Computed values

We ran r²SCAN on tetragonal Ti6PdAu [#123] and found that its density is 7.40 g/cm³, its energy above competing phases is 92 meV/atom, its cohesive energy is 4.73 eV/atom and its states at Fermi level is 0.89 per eV per atom.
When BiRh4Te7 [R3] is calculated with r²SCAN, the density is 9.09 g/cm³, the cohesive energy is 3.75 eV/atom and the states at Fermi level is 0.68 per eV per atom.
We ran r²SCAN on monoclinic Co3GeSi2 [#4] and found that its density is 7.68 g/cm³, its energy above competing phases is 43 meV/atom, its cohesive energy is 4.88 eV/atom and its states at Fermi level is 0.18 per eV per atom.
We ran r²SCAN on monoclinic Cr2Te4O11 [#4] and found that its density is 5.12 g/cm³, its energy above competing phases is -3 meV/atom and its cohesive energy is 4.25 eV/atom.
When tetragonal FeTiN2 [#123] is calculated with r²SCAN, the density is 5.82 g/cm³, the energy above competing phases is 78 meV/atom, the cohesive energy is 5.71 eV/atom and the states at Fermi level is 0.33 per eV per atom.
When trigonal GeSi11C12 [#157] is calculated with r²SCAN, the density is 3.48 g/cm³, the energy above competing phases is 34 meV/atom and the cohesive energy is 6.35 eV/atom.
When hexagonal Mo2GeN [#194] is calculated with r²SCAN, the density is 9.01 g/cm³, the energy above competing phases is 302 meV/atom, the cohesive energy is 5.03 eV/atom and the states at Fermi level is 0.79 per eV per atom.
We ran r2SCAN+rVV10 on monoclinic KLa5Th2O2 [#12] and found that its density is 7.19 g/cm³, its energy above competing phases is 202 meV/atom, its cohesive energy is 5.12 eV/atom and its states at Fermi level is 0.79 per eV per atom.
We ran r²SCAN on monoclinic AgSbO3 (silver antimonate) [#12] and found that its density is 6.45 g/cm³ and its energy above competing phases is 52 meV/atom.
We ran r2SCAN+rVV10 on monoclinic SbAs3Se6 [#11] and found that its density is 5.31 g/cm³, its energy above competing phases is 27 meV/atom and its cohesive energy is 2.97 eV/atom.
When Cs4MgCd5Te2S6 [P21] is calculated with r2SCAN+rVV10, the density is 4.65 g/cm³, the energy above competing phases is 30 meV/atom and the cohesive energy is 3.04 eV/atom.
When tetragonal PbBiCuO2S [#129] is calculated with rev-vdW-DF2, the density is 8.52 g/cm³ and the energy above competing phases is 18 meV/atom.
We ran r2SCAN+rVV10 on monoclinic TiWO5 [#12] and found that its density is 6.25 g/cm³, its energy above competing phases is 67 meV/atom and its cohesive energy is 6.65 eV/atom.
When HfTiRu2 [Fm-3m] is calculated with r²SCAN, the density is 11.35 g/cm³, the energy above competing phases is 35 meV/atom, the cohesive energy is 6.73 eV/atom and the states at Fermi level is 0.16 per eV per atom.
When tetragonal PtCu2Zn [#123] is calculated with r2SCAN+rVV10, the density is 12.65 g/cm³, the energy above competing phases is -15 meV/atom, the cohesive energy is 4.35 eV/atom and the states at Fermi level is 0.19 per eV per atom.
When rhombohedral CoPt [#166] is calculated with r²SCAN, the density is 15.78 g/cm³, the cohesive energy is 5.22 eV/atom and the states at Fermi level is 0.807 per eV per atom. As measured, CoPt (P4/mmm) has a density of 15.5 g/cm³ (permanent magnet grade).
When hexagonal CaHgCdF6 [#174] is calculated with r2SCAN+rVV10, the density is 7.15 g/cm³, the energy above competing phases is 8 meV/atom and the cohesive energy is 3.89 eV/atom.
When monoclinic Be2Si5O12 [#5] is calculated with r²SCAN, the density is 2.68 g/cm³, the energy above competing phases is 27 meV/atom and the cohesive energy is 6.41 eV/atom.
When Cs7AsTe2 [Cm] is calculated with r2SCAN+rVV10, the density is 4.09 g/cm³, the energy above competing phases is 10 meV/atom and the cohesive energy is 2.29 eV/atom.
When tetragonal Ca2PaRu2 [#139] is calculated with r²SCAN, the density is 7.08 g/cm³, the energy above competing phases is 6 meV/atom, the cohesive energy is 4.91 eV/atom and the states at Fermi level is 0.69 per eV per atom.
When orthorhombic K2CaTaAs3 [#62] is calculated with r²SCAN, the density is 4.00 g/cm³, the energy above competing phases is 95 meV/atom and the cohesive energy is 3.64 eV/atom.
We ran r²SCAN on monoclinic La4CrTiRu2O12 [#14] and found that its density is 7.09 g/cm³ and its cohesive energy is 6.44 eV/atom.
We ran r²SCAN on tetragonal Ta3W2Au4 [#139] and found that its density is 18.24 g/cm³, its energy above competing phases is 45 meV/atom, its cohesive energy is 6.03 eV/atom and its states at Fermi level is 0.45 per eV per atom.
We ran r²SCAN on orthorhombic BaSiTeSe2 [#62] and found that its density is 4.99 g/cm³, its energy above competing phases is 78 meV/atom and its cohesive energy is 3.96 eV/atom.
When NiAuZn [P4/nmm] is calculated with r2SCAN+rVV10, the density is 13.16 g/cm³, the cohesive energy is 3.60 eV/atom and the states at Fermi level is 0.529 per eV per atom.
When monoclinic Cs2BeTi3O8 [#7] is calculated with r²SCAN, the density is 3.56 g/cm³ and the cohesive energy is 5.96 eV/atom.
We ran r²SCAN on tetragonal Cu2Cd3Ge4S12 [#82] and found that its density is 4.07 g/cm³, its energy above competing phases is 31 meV/atom and its cohesive energy is 3.43 eV/atom.
We ran r2SCAN+rVV10 on hexagonal CsTi6Sb8 [#191] and found that its density is 5.97 g/cm³, its energy above competing phases is 27 meV/atom, its cohesive energy is 4.04 eV/atom and its states at Fermi level is 0.52 per eV per atom.
We ran r²SCAN on tetragonal TaPd3Pt4 [#139] and found that its density is 17.36 g/cm³, its energy above competing phases is 3 meV/atom, its cohesive energy is 5.79 eV/atom and its states at Fermi level is 0.61 per eV per atom.
We ran r²SCAN on cubic Ir3In3Ge4 [#229] and found that its density is 10.91 g/cm³, its energy above competing phases is -57 meV/atom, its cohesive energy is 4.73 eV/atom and its states at Fermi level is 0.31 per eV per atom.
When NaBiTe2 [Fd-3m] is calculated with r²SCAN, the density is 6.16 g/cm³, the energy above competing phases is -54 meV/atom and the cohesive energy is 2.62 eV/atom.
When Li17Zr9N18 [P3m1] is calculated with r²SCAN, the density is 4.36 g/cm³, the energy above competing phases is 32 meV/atom, the cohesive energy is 5.02 eV/atom and the states at Fermi level is 0.20 per eV per atom.